Computed values

PBE0-D3(BJ) run on gaseous Ag(allyl) finished: minimum Ag-C distance from the central atom to a ligand = 2.126 Å, longest Ag-C bond length, centre to ligand = 3.891 Å, q_IAO of the central Ag = 0.30 e, net atomic charge of the central silver atom by Bader partitioning = 0.21 e
PBE0-D3(BJ) run on gaseous Ag(C5Me5) finished: minimum Ag-C distance from the central atom to a ligand = 2.176 Å, longest Ag-C bond length, centre to ligand = 3.453 Å, q_IAO of the central Ag = 0.38 e, net atomic charge of the central silver atom by Bader partitioning = 0.28 e